r2SCAN run on Ti substituting for Ni at the coincidence interface of NiAl(110) with Si-terminated 3C-SiC(111), most stable site, one solute atom per 1.16 nm², matched at 10:14 surface cells, rotated by 10.9°, SiC strained by 1.4% and -0.6% (remark: an idealized interface, with no sites tried inside the SiC) finished: volume of the Voronoi polyhedron around the Ti solute = 13.9 Å3